First-principles data

1. MnRuAs (P-62m, No. 189), biaxially strained by +3% in the (0001) plane: DFT-PBEsol density of states within about 0.2 eV of the Fermi level 0.595 states/eV per atom, spin polarisation near the Fermi level -69.82 %, largest spin moment on one atom 3.462 μB, energy relative to the unstrained cell 19.56 meV/atom, mean in-plane stress, positive in tension 6.263 GPa
2. BaEuNi4P4 (C2/m), +2.4% biaxial strain in the (100) plane: DFT-PBEsol (remark: doubtful) density of states within about 0.2 eV of the Fermi level 0.853 states/eV per atom, spin polarisation near the Fermi level 21.07 %
3. c-BP: MACE-MPA-0 (machine-learned potential) bulk modulus 149 GPa; vs measured: bulk modulus = 173 GPa
4. CdCoF<sub>4</sub> (Cmmm, No. 65): DFT-PBEsol formation energy -1.85 eV per atom
5. ordered Mg<sub>0.2</sub>Zn<sub>0.8</sub>O (Imm2, No. 44): DFT-PBEsol lattice constant a 3.233 Å, lattice constant b 16.12 Å, lattice constant c 4.544 Å, density 5.129 g/cm³, mean distance to the nearest neighbour 1.970 Å
6. Pb<sub>2</sub>FeNbO<sub>6</sub> (Pmm2, No. 25), ↑↓↑↓ spin stacking of (001) planes: HSEsol magnetic moment 0.00 μB per atom
7. ScNi<sub>2</sub>Si<sub>2</sub> (I4/mmm, No. 139): DFT-PBEsol calculated band gap 0.00 eV
8. ferberite (FeWO<sub>4</sub>), +2.25% shear, axes [100] and [010]: MACE-MPA-0 (machine-learned potential) energy relative to the unstrained cell 0.519 meV/atom, shear stress 0.625 GPa
9. PbCdSeTe (R3m, No. 160), same cell size and shape as HgCdSeTe: DFT-PBEsol density of states within about 0.2 eV of the Fermi level 0.102 states/eV per atom
10. ZrTi3O8 (P-4m2), +3% uniaxial strain along [001], other dimensions held: DFT-PBE energy relative to the unstrained cell 6.596 meV/atom, uniaxial stress, positive in tension 5.765 GPa
11. ordered ZrS<sub>1.5</sub>Se<sub>0.5</sub>, isolated sheet, in-plane ε<sub>xx</sub> = ε<sub>yy</sub> = +0.8%: DFT-PBEsol energy relative to the unstrained cell 1.504 meV/atom, mean in-plane stress, positive in tension 0.877 N/m
12. AgInAsCl (I2<sub>1</sub>2<sub>1</sub>2<sub>1</sub>, No. 24), under biaxial strain of +2% in the (001) plane, other dimensions fixed: HSE06@PBE calculated band gap 0.92 eV
13. B2 IrAl (Pm-3m): revTPSS volume 13.4 Å³ per atom
14. wurtzite CuI (P63mc), +3% uniaxial strain along [0001]: DFT-PBE (remark: doubtful) longest distance from I to its first shell of neighbours 2.659 Å
15. Mg<sub>6</sub>SnS<sub>4</sub>Te<sub>3</sub> (Immm, No. 71), under biaxial strain of +1% in the (001) plane, other dimensions fixed: DFT-PBEsol energy relative to the unstrained cell 1.887 meV/atom, mean in-plane stress, positive in tension 1.381 GPa
16. Sb<sub>2</sub>Te<sub>3</sub>, isolated sheet, in-plane ε<sub>xx</sub> = ε<sub>yy</sub> = +3%: DFT-PBE energy relative to the unstrained cell 11.82 meV/atom, mean in-plane stress, positive in tension 1.991 N/m
17. GaAlBSb<sub>3</sub> (C222<sub>1</sub>, No. 20): DFT-PBE hole mass (harmonic mean over directions) 0.112 m_e
18. SnWS<sub>4</sub> (P2/m, No. 10): DFT (LDA) density of states within about 0.2 eV of the Fermi level 0.275 states/eV per atom
19. CoRu<sub>3</sub>Ni<sub>2</sub>Si<sub>3</sub> (I-4m2, No. 119): DFT (r2SCAN) magnetic moment 0.42 μB per atom
20. ordered Ta<sub>1.5</sub>Nb<sub>1.5</sub>C<sub>2</sub> (P3m1, No. 156): DFT (LDA) density of states within about 0.2 eV of the Fermi level 0.585 states/eV per atom
21. half-Heusler HfNiSi, biaxially strained by +1.5% in the (001) plane: DFT-PBEsol density 9.230 g/cm³, mean distance to the nearest neighbour 2.494 Å, shortest distance from Hf to its first shell of neighbours 2.494 Å, longest distance from Hf to its first shell of neighbours 2.494 Å, strain normal to the (001) plane -1.010 %
22. Ge<sub>2</sub>Sb<sub>2</sub>S<sub>5</sub> (Cm, No. 8): rVV10 (remark: doubtful: it includes the strain energy of another functional's geometry) formation energy -0.34 eV per atom
23. GeSi3O8 (Pmmm), -1.5% uniaxial strain along [001], other dimensions held: DFT-PBE electron effective mass 0.42 electron masses
24. SnSF<sub>2</sub> (P4/mmm, No. 123): DFT (r2SCAN) elastic constant C13 3.18 GPa, elastic constant C33 199.9 GPa, elastic constant C44 24.95 GPa, Poisson's ratio (Hill average) 0.268, longitudinal speed of sound in a polycrystal 5.624 km/s, transverse speed of sound in a polycrystal 3.166 km/s
25. CdHgZnTe3 (Imm2), -3% biaxial strain in the (001) plane: GLLB-SC electron effective mass 0.05 electron masses
26. BaSnSe2Te, 2D form: optB86b-vdW (remark: doubtful) work function 5.67 eV
27. monoclinic SSeTeZn3 (Cm, no. 8), ε_[010] = -2.4%, uniaxial: MACE-MPA-0 (machine-learned potential) energy relative to the unstrained cell 3.023 meV/atom, uniaxial stress, positive in tension -1.674 GPa
28. MoPt (P-6m2, No. 187), biaxially strained by -1% in the (0001) plane: PET-OMat-S (machine-learned potential) lowest optical phonon at the zone centre (negative if imaginary) 141.0 cm⁻¹
29. CoNiGeSi (Pm, No. 6): DFT-PBEsol (remark: doubtful: it includes the strain energy of another functional's geometry) formation energy -0.46 eV per atom
30. Ge2ZrNbO6 (Pmm2): DFT-PBEsol volume 13.4 Å³ per atom
31. NaIn (Fd-3m, No. 227): PET-OMat-S (machine-learned potential) lowest optical phonon at the zone centre (negative if imaginary) 75.94 cm⁻¹
32. CsCl-type LuHg (Pm-3m): DFT-PBE density 12.75 g/cm³, mean distance to the nearest neighbour 3.167 Å, lattice constant a 3.657 Å, mean distance from the Hg site to its 8 nearest neighbours 3.167 Å; vs measured: a = 3.607 Å (CsCl type, 298 K)